Computed values

Within r²SCAN+rVV10, cesium molybdenum telluride (CsMo3Te3) (No. 176) is found to have an average Bader charge of Cs of 0.77 e, an average Bader charge of Mo of 0.48 e and an average Bader charge of Te of -0.74 e.